DFT results

Formula & Case & Method & Remark & Result \\
\hline
zinc-blende GaSb & vacancy–H defect pair ($\mathrm{V_{Ga}}$–$\mathrm{H_{i}}$), charge-state-specific ground-state geometry & DD-r²SCAN & not checked against measurements & lowest principal value of the elastic dipole (positive if it expands the crystal) (charge -2, Fermi level at the valence band top) -4.9 eV; middle principal value of the elastic dipole (positive if it expands the crystal) (charge -2, Fermi level at the valence band top) -3.4 eV; highest principal value of the elastic dipole (positive if it expands the crystal) (charge -2, Fermi level at the valence band top) -3.4 eV \\
α-cristobalite SiO2(101) with 4.9 single silanols per nm² & surface O atom (bonded to Si, and to Sn of the adsorbate; 0.3 Å below the adsorbate-free surface's top heavy atom) beside the adsorbed product of the step O-SnCl* + Sb(SiMe3)3 → O-Sn(Sb(SiMe3)2)* + SiMe3Cl (earlier: SnCl2 binds at O-H and loses Cl as HCl), coverage 0.61 per nm² & PBEsol ΔSCF on r²SCAN+rVV10 geometries & its lab check passed, but had no case like this; the product may have lower forms; less sure, as electrons probably drifted into a level that the hole pulls down & core-level O 1s binding energy (from the vacuum level of the adsorbate-free surface, calibrated to one measured line) 535.97 eV; core-level O 1s binding-energy shift (relative to the substrate's own line) -1.97 eV \\